formula  symmetry  case  method  remark  axial ¹⁸⁷Re hyperfine coupling b (A∥ = a + 2b) [MHz]
rock-salt magnesium monoxide  -  Re_Mg center, charge +1, spin 1, about D4h symmetry, nucleus: Re with 6 O at 2.06 to 2.13 Å, part of the defect and with the most spin  r2SCAN on HSE06 geometries  transition-metal guests' couplings missed their lab check; the orbital term is left out, and may be large  107
zinc-blende SiGe  F-43m  Re on Si's site, an ordered alloy, charge 0, spin 1/2, about D2d symmetry, nucleus: Re with 4 Ge at 2.42 to 2.43 Å, part of the defect and with the most spin  r2SCAN on HSE06 geometries  transition-metal guests' couplings missed their lab check; the orbital term is left out, and may be large  -125